{"compound": "W2Ta2STe7", "space_group": "Cm", "method": "GGA-PBE", "remark": "doubtful", "density of states within about 0.4 eV of the Fermi level [states/eV per atom]": 0.493}
{"compound": "Mo2C", "space_group": "Pbcn", "system": "at 7.5 GPa", "method": "GGA-PBE", "density of states within about 0.4 eV of the Fermi level [states/eV per atom]": 0.572}
{"compound": "Zr3VN4", "space_group": "Pm-3m", "method": "RPBE", "density of states within about 0.4 eV of the Fermi level [states/eV per atom]": 0.256, "largest spin moment on one atom [μB]": 1.946}
{"compound": "MnP-type nickel monosilicide", "method": "GGA-PBE", "density of states within about 0.4 eV of the Fermi level [states/eV per atom]": 0.286}